Simulation summary

r2SCAN run on Pd3 Pt2 Zn3 (Immm) finished: wavelength (dip in reflectance) = 700 nm, reflectance (dip in reflectance) = 60 %
r2SCAN run on Sc5Ir2 (C2/c) finished: wavelength (dip in reflectance) = 440 nm, reflectance (dip in reflectance) = 39 %
r2SCAN run on SrNiIrP2 (I-4m2) finished: wavelength (dip in reflectance) = 480 nm, reflectance (dip in reflectance) = 29 %
r2SCAN run on Ir1 Rh2 Y3 Zn3 (P-62m) finished: wavelength (dip in reflectance) = 400 nm, reflectance (dip in reflectance) = 54 %
r2SCAN run on Ba1 Mg6 Tl2 (P4/mmm) finished: wavelength (dip in reflectance) = 500 nm, reflectance (dip in reflectance) = 66 %
r2SCAN run on Ti2Pd2Cu2InAl (P-4m2) finished: wavelength (dip in reflectance) = 520 nm, reflectance (dip in reflectance) = 39 %
r2SCAN run on Au1 Y2 Zn1 (P4/mmm) finished: wavelength (dip in reflectance) = 410 nm, reflectance (dip in reflectance) = 41 %
r2SCAN+rVV10 run on NbTeSe (P3m1) finished: wavelength (dip in reflectance) = 520 nm, reflectance (dip in reflectance) = 32 %
r2SCAN run on Pd1 Rh2 Zr3 (Cmmm) finished: wavelength (dip in reflectance) = 470 nm, reflectance (dip in reflectance) = 33 %
r2SCAN run on Ir1 Rh1 Si2 Y2 (Pmc21) finished: wavelength (dip in reflectance) = 610 nm, reflectance (dip in reflectance) = 41 %
r2SCAN run on Ag2 Mg3 Sc1 (P63/mmc) finished: wavelength (dip in reflectance) = 590 nm, reflectance (dip in reflectance) = 48 %
r2SCAN run on Ca1 Ir1 Mg1 Sn1 (Cmc21) finished: wavelength (dip in reflectance) = 420 nm, reflectance (dip in reflectance) = 40 %